Lu2IClBr4 (P1) by HSE06+D3(BJ) (remark: doubtful) => direction-averaged hole mass mh (harmonic mean) 1.137 m₀
ZrTiPd (P4/mmm) by GGA-PBEsol => V/N 17.5 Å^3/atom